Q: What does r²SCAN+rVV10 give for AlEt3 adsorbed on bare Cu(100) (adsorbed without dissociation, 0.99/nm²)?
A: The Bader charge on the adsorbate (net, positive for electron loss) is 0.12 e and the ΔΦ is -0.60 eV.

Q: What does rev-vdW-DF2 give for Ir(CH2CHCH2)(CO)* on Ir(100)?
A: The Bader charge on the adsorbate (net) is -0.18 e, the change in work function due to adsorption of one adsorbate per 1.19 nm² is -0.50 eV and the largest harmonic frequency of the adsorbed species is 3020 1/cm.

Q: What does r²SCAN+rVV10 give for HfCp(NMe2)3 adsorbed on hydroxylated monoclinic HfO2(001), with 7.6 bridging OH per nm² (adsorbed without dissociation, 0.95/nm²) (remark: partly dissociated, with a bond stretched by over 18%; at best metastable, as a reacted form is lower in r2SCAN+rVV10)?
A: The Bader charge on the adsorbate (net, positive for electron loss) is 0.08 e and the vacuum energy level shift on adsorption is -0.33 eV.

Task: estimate the rev-vdW-DF2 result for CHCCHCHCC adsorbed on Al-terminated D023-ZrAl3(110).
Answer: Bader charge on the adsorbate (net) -4.66 e, change in work function due to adsorption of one adsorbate per 1.47 nm² -0.02 eV and largest harmonic frequency of the adsorbed species 3023 1/cm

Task: estimate the rev-vdW-DF2 result for SiCl4 adsorbed on Si-terminated TaSi2(10-12) precovered with 3.9 N(CH3)2 per nm² (1.53 nm² cell).
Answer: Bader charge on the adsorbate (net) 0.00 e, Δφ on adsorption 0.04 eV and largest harmonic frequency of the adsorbed species 596 1/cm

Task: estimate the rev-vdW-DF2 result for atomic H adsorbed on Si-terminated NiSi2(111) precovered with 10.4 Si per nm² (1.15 nm² cell).
Answer: Bader charge on the adsorbate (net) -0.61 e, Δφ on adsorption -0.13 eV and largest harmonic frequency of the adsorbed species 2054 1/cm

Task: estimate the rev-vdW-DF2 result for atomic H adsorbed on Al/Ni-terminated NiAl(110) precovered with 1.2 iPr-amd per nm² (1.64 nm² cell, iPr-amd: N,N'-diisopropylacetamidinate).
Answer: Bader charge on the adsorbate (net) -0.42 e, Δφ on adsorption -0.02 eV and largest harmonic frequency of the adsorbed species 1089 1/cm

Q: What does rev-vdW-DF2 give for CH3CHI adsorbed on Ru(0001) precovered with 1.9 (MeCp) per nm² (1.59 nm² cell) (remark: an adsorbed state may be short-lived)?
A: The Bader charge on the adsorbate (net) is -0.15 e, the Δφ on adsorption is 0.07 eV and the largest harmonic frequency of the adsorbed species is 2997 1/cm.

Task: estimate the rev-vdW-DF2 result for SiH3CH3 adsorbed on Ru/Si-terminated CsCl-type RuSi(110) precovered with 3.1 PF3 per nm² (in-plane cell area 0.97 nm²) (remark: it may split as it lands).
Answer: Bader charge on the adsorbate (net) 0.16 e, Δφ on adsorption -0.38 eV and largest harmonic frequency of the adsorbed species 3044 1/cm

Task: estimate the r²SCAN+rVV10 result for CHF3 on CH3-terminated Si(111), all top-layer Si dangling bonds capped by CH3 (adsorbed without dissociation, 0.87/nm²).
Answer: Bader charge on the adsorbate (net, positive for electron loss) -0.02 e and vacuum energy level shift on adsorption 0.14 eV

Task: estimate the r²SCAN+rVV10 result for WF6 adsorbed on AlN(10-10) with one OH on each top Al and one H on each top N (adsorbed without dissociation, 1.08/nm²) (remark: partly dissociated, with a bond stretched by over 18%; the surface is metastable, as it has a lower form; at best metastable, as a reacted form is lower in r2SCAN+rVV10; a bond of the surface opens).
Answer: Bader charge on the adsorbate (net, positive for electron loss) -0.64 e and vacuum energy level shift on adsorption 0.78 eV

Q: What does rev-vdW-DF2 give for HCHO adsorbed on Rh(111) precovered with 3.0 CH2CHCH2 per nm² (1.01 nm² cell)?
A: The Bader charge on the adsorbate (net) is -0.51 e, the Δφ on adsorption is 0.06 eV and the largest harmonic frequency of the adsorbed species is 2934 1/cm.

Task: estimate the rev-vdW-DF2 result for AlCl2(ads) on Ni2Al3(10-11) with Al termination.
Answer: Bader charge on the adsorbate (net) -0.85 e, change in work function due to adsorption of one adsorbate per 1.21 nm² 0.88 eV and largest harmonic frequency of the adsorbed species 506 1/cm